## Ga3In4Zn4Ge (P1, No. 1)
DFT (PBEsol) results
cell volume per atom: 19.4 Å3/atom